With r2SCAN, we obtain for the (10-12) surface of Sc2Al in P63/mmc a surface energy γ of 1.44 J/m².

With r2SCAN+rVV10, we obtain for the (101) surface of chalcopyrite LiInSe2 in I-42d a surface energy γ of 0.58 J/m².

With r2SCAN, we obtain for the (013) surface of NbNiAl in Imma a surface energy γ of 2.53 J/m².

Calculations on TaHfC$_2$ in R$\bar{3}$m, rhombohedral with r2SCAN yield a total magnetic moment per atom of 0.00 μB/atom.

With r2SCAN, we obtain for Sc3RhO6 in R-3 a shear modulus G of 73 GPa and an E-modulus of 193 GPa.

With a photovoltaic cell's simulation (drift-diffusion, with HSE06's gap and AMSET on r2SCAN's bands), we obtain for Ba$_2$PCl in R$\bar{3}$m, rhombohedral a PCE under solar illumination of 12.9 %, a FF under sunlight of 79 %, a short-circuit photocurrent normalised to incident solar power of 142 mA/W and an open-circuit voltage (V$_{OC}$) in sunlight of 1.16 V.

With DD-r2SCANH with spin-orbit coupling, we obtain for NaGaSn2N4 in I-42m a calculated band gap of 1.79 eV.

Calculations on Fe$_7$Mn in Fm$\bar{3}$m, cubic with r2SCAN yield a formation energy from the elements of 0.12 eV per atom.

With PBEsol+DMFT at 600 K with a fixed double counting, paramagnetic, we obtain for AlGaMn in Amm2, orthorhombic a paramagnetic DMFT band gap of 0.0 eV, a DMFT mass renormalization of 3.19, a Sommerfeld constant per formula unit calculated within DMFT of 28.0 mJ/(mol K²), a maximum root-mean-square z component of the instantaneous local moment in DMFT of 2.36 Bohr magnetons and a largest dynamically screened local magnetic moment along a single axis in the paramagnetic phase (DMFT) of 1.44 Bohr magnetons.

With a photovoltaic cell's simulation (drift-diffusion, with G0W0's gap and AMSET on r2SCAN's bands), we obtain for PtNa$_2$S$_2$ in Cmc2$_1$, orthorhombic (light: 405, lifetime: 1, gap: G0W0, bands: semilocal) a η$_{PV}$ (405 nm laser illumination) of 10.7 %, a Voc (405 nm laser) of 1.93 V, a short-circuit current per unit incident power under 405 nm laser illumination of 117 mA/W and a J–V curve fill factor at a laser wavelength of 405 nm of 47 %.

With PBEsol+DMFT at 600 K with a fixed double counting, paramagnetic, we obtain for Fe$_4$MnGe$_3$ in Pm, monoclinic (double counting: fixed, bands: pbesol, kelvin: 600) a paramagnetic DMFT band gap of 0.0 eV, a largest dynamically screened local magnetic moment along a single axis in the paramagnetic phase (DMFT) of 3.35 Bohr magnetons and a maximum root-mean-square z component of the instantaneous local moment in DMFT of 3.54 Bohr magnetons.

Calculations on NaLa2RuO6 in P21/c with HSE06 yield a HSE06 band gap reduction on ferromagnetic spin alignment of 0.27 eV and a HSE06 band gap in the ferromagnetic state of 2.46 eV.

Calculations on In3AlF6 in Immm with r2SCAN yield a mean atomic volume of 17.8 Å3/atom.

Calculations on CoGeO$_3$ in C2/c, monoclinic with r2SCAN yield a formation energy from the elements of -1.54 eV per atom.

With PBEsol, we obtain for AlLu$_3$O$_6$ in R$\bar{3}$, rhombohedral a mean atomic volume of 12.3 Å3/atom.

Calculations on a (111)-oriented surface of SnTaTi$_2$ in Fm$\bar{3}$m, cubic with r2SCAN yield a WF of 4.13 eV.